When CaLaTeSe [R3m] is calculated with PBEsol, the density of states within about 0.2 eV of the Fermi level is 0.451 states/eV per atom, the mean Fermi velocity is 5.025 10⁵ m/s, the shear modulus (Hill average) is 29.99 GPa, the Young's modulus (Hill average) is 76.27 GPa, the elastic constant C11 is 93.48 GPa and the elastic constant C12 is 28.44 GPa.

We ran PBEsol on PbGeP₂ [I-42d] (with the lattice vectors of CdGeP₂) and found that its density of states within about 0.2 eV of the Fermi level is 0.378 states/eV per atom.

When Zr₃MoAu₂ [P4/mmm] is calculated with HSE06, the density of states within about 0.2 eV of the Fermi level is 0.815 states/eV per atom.

We ran LDA on YCoAl₂ [Cmcm] (with the lattice vectors of YCoIn₂) and found that its density of states within about 0.2 eV of the Fermi level is 0.703 states/eV per atom.

When Ba2CuZn [R3m] (at 1.5 GPa) is calculated with r2SCAN+D3(BJ), the density of states within about 0.2 eV of the Fermi level is 0.865 states/eV per atom and the mean Fermi velocity is 3.820 10⁵ m/s.

When AuAgZn2 [Fm-3m] is calculated with HSEsol+SOC, the density of states within about 0.2 eV of the Fermi level is 0.207 states/eV per atom and the mean Fermi velocity is 16.08 10⁵ m/s.

We ran HSE06 on Hf₃ZrAl₂ [P-3m1] (with the lattice vectors of Hf₃NbAl₂) and found that its density of states within about 0.2 eV of the Fermi level is 0.609 states/eV per atom.

We ran r2SCAN+SOC on Ti₃Ge₅As [C2] and found that its density of states within about 0.2 eV of the Fermi level is 0.344 states/eV per atom.

We ran rVV10 on Ir3Ga [Cmmm] and found that its density of states within about 0.2 eV of the Fermi level is 0.801 states/eV per atom and its mean Fermi velocity is 4.517 10⁵ m/s.

When NbAuLi [Cmme] (under 12 GPa pressure) is calculated with SG4, the density of states within about 0.2 eV of the Fermi level is 0.515 states/eV per atom.

When Sc₂CuSi₂ [P4/mbm] is calculated with MS0, the density of states within about 0.2 eV of the Fermi level is 0.494 states/eV per atom.

We ran r2SCAN+D3(BJ) on Zr₂TiSe₄Te₂ [C2/m] and found that its density of states within about 0.2 eV of the Fermi level is 0.214 states/eV per atom.